First-principles data

Zr3Ag3S8 in R-3m, Li substituting for Ag (6-fold site), 1 in 6
functional: DFT-LDA
remark: doubtful: it includes the strain energy of another functional's geometry
substitution energy: -2.3 eV

FeAlGe in P42/mmc, Co substituting for Fe, 1 in 8
functional: SOGGA
remark: doubtful: it includes the strain energy of another functional's geometry
substitution energy: -0.2 eV

tetragonal FrCdP in P4/nmm, #129, (100) facet, 20.2 Å thick film
functional: mBEEF
ionization potential (IP): 3.1 eV

cubic V₆CrGe in Pm3̄, #200, neutral vanadium antisite on the Cr site, 32-atom simulation cell, with respect to the elemental phases
functional: r2SCAN+rVV10
formation energy: -0.2 eV

cubic Mn₄CuS₈ in F4̄3m, #216, (001) facet, 9.2 Å thick film
functional: r²SCAN
remark: not the ground state
mean nearest-neighbour distance: 2.313 Å
slab thickness between the outermost nuclei: 7.590 Å
shortest interatomic contact: 2.263 Å

hexagonal La₃Co₃Bi in P6₃/m, #176, (0001) facet, 8.5 Å thick film
functional: HSE
calculated E_gap: 0.0 eV

Rh2NiPtGe2 in P-4m2
functional: GGA-PBEsol
calculated E_gap: 0.0 eV

monoclinic Na₄Cd₄P₂BiSb in Pm, #6
functional: TASK
remark: doubtful: so small a gap may close between the k-points
median optical transition energy: 3.784 eV

orthorhombic Mn₂CoAl₂B₂ in Cmmm, #65
functional: r2SCAN+rVV10
density of states within about 0.2 eV of the Fermi energy: 0.282 states/eV per atom
spin polarisation in the vicinity of the Fermi level: 57.66 %
maximum spin magnetic moment on a single atom: 0.666 Bohr magnetons

tetragonal Ca₂La₄As₃N₂ in I4/mmm, #139, V(As)⁰ (8-fold site), 33-atom simulation cell, with respect to the elemental phases
functional: r2SCAN+rVV10
formation energy: 4.5 eV

tetragonal PtCu₃ in I4/mmm, #139, (100) facet, 5.6 Å thick film
functional: r²SCAN
calculated E_gap: 0.0 eV
expt.: bulk PtCu3 (disordered fcc (A1), Fm-3m): band gap = 0 eV (metallic, no gap)

Cs2K2OsO4 in C2/m
functional: HISS
calculated E_gap: 2.8 eV

orthorhombic BaAg₂HfSe₄ in I222, #23
functional: HSE
volume: 29 Å^3/atom

Na3InCl6 in P-31c, neutral Na vacancy (site 2 of 2), 40-atom cell, from the pure elements
functional: r²SCAN
formation energy: 5.5 eV

rhombohedral Mg₂ScNbO₆ in R3, #146, Hf(Nb), site fraction 1/4
functional: r2SCAN+D3(BJ)
substitution energy: 0.8 eV

rhombohedral Mg₃Ag₄Al in R3̄m, #166, Mg(Al)⁰, 32-atom simulation cell, with respect to the elemental phases
functional: HSE
remark: doubtful: it includes the strain energy of another functional's geometry
formation energy: -0.1 eV

MgAg₃Zn₃, thin (0001)-oriented layer, ≈9-Å-thick layer with the outermost Ag substituted by Hg, indices in the ordered crystal's lattice basis
functional: HSE
density of states within about 0.2 eV of the Fermi energy: 0.274 states/eV per atom

Hf2Ti2SSe7 in P3m1, neutral S-on-Se antisite (site 5 of 7), 36-atom cell
functional: HSE06+D3(BJ)
density of states within about 0.4 eV of the Fermi energy: 0.060 states/eV per atom

hexagonal Mg₃La₃PdAu₂ in P6̄2m, #189, (101̄0) facet, 13.4 Å thick film
functional: HSE
work function: 2.9 eV

rhombohedral Ir₂PdNi in R3̄m, #166, (112̄0) facet, 6.7 Å thick film
functional: r²SCAN
work function: 4.8 eV

orthorhombic In₈P₅As₂Sb in Amm2, #38, Hᵢ⁰, 32-atom simulation cell, with respect to the elemental phases
functional: r2SCAN+SOC
remark: doubtful: it includes the strain energy of another functional's geometry
formation energy: 1.3 eV

tetragonal MoIr₂ in I4₁/amd, #141, (001) facet, 11.5 Å thick film
functional: rev-vdW-DF2
calculated E_gap: 0.0 eV

tetragonal La₂Rh₃ZnP₄ in P4̄m2, #115, In(Zn), site fraction 1/4
functional: HSE
density of states within about 0.4 eV of the Fermi energy: 0.256 states/eV per atom

tetragonal Ta₂Ir₂AlSb in I4̄2d, #122
functional: GGA-PBEsol
remark: without LO-TO splitting
ω_max(Γ): 321 1/cm

In3Ga3P2As4 in P3m1, neutral In vacancy (next to 1 As and 3 P), 48-atom cell
functional: GGA-PBEsol
remark: doubtful: the moment doesn't fit the electron count, so bands are partly filled on this k-mesh
net spin magnetization integrated over the cell: 0.556 Bohr magnetons
maximum spin magnetic moment on a single atom: 0.118 Bohr magnetons

tetragonal HfNbAu in P4/nmm, #129, (100) facet, 6.8 Å thick film
functional: HSE
density of states within about 0.2 eV of the Fermi energy: 0.579 states/eV per atom

monoclinic Li₂TeS₃ in P2₁/c, #14, (001) facet, 3.8 Å thick film
functional: sX-LDA
ionization potential (IP): 6.4 eV

HfTiZr8In2 in C2/m
functional: HISS
volume: 22 Å^3/atom

tetragonal WFe₅Al₄ in P4/mmm, #123
functional: EAM (force field)
remark: without LO-TO splitting
ω_max(Γ): 278 1/cm

tetragonal CaYSn₂ in P4/mmm, #123
functional: PET-MAD-S 1.6 (machine-learned potential)
bulk elastic modulus: 48 GPa

cubic TiNbV₄ in F4̄3m, #216, neutral vanadium antisite on the Ti site, 24-atom simulation cell, with respect to the elemental phases
functional: GGA-PBEsol
formation energy: 0.2 eV

tetragonal Zr₄AgZn in P4/mmm, #123, Zn(Ag)⁰, 24-atom simulation cell, with respect to the elemental phases
functional: SevenNet-l3i5 (machine-learned potential)
formation energy: 0.0 eV